First-principles data

orthorhombic BaSr3O8 [Pmm2] was studied in PBEsol (remark: doubtful: the cell and its end members may not have kept one structure), where its mixing enthalpy with respect to Pnma SrO2 and Pnma BaO2 equals 16.31 meV atom⁻¹.